Simulation summary

[r2SCAN on r2SCAN+rVV10 geometries] a free-standing (111) film of 3 cation layers cut from polar orthorhombic (Pca21) HfO2, polar axis c, 1×2 cell, with 1 × (O²⁻ added on the positive face and O²⁻ taken off on the negative face) per 90 Å² cell (remark: not checked against measurements): energy change ΔE on adding charges to the faces of the bare film, per pair (negative if exothermic) = -0.292 eV, E_vac(P+ face) − E_vac(P− face) = 0.18 eV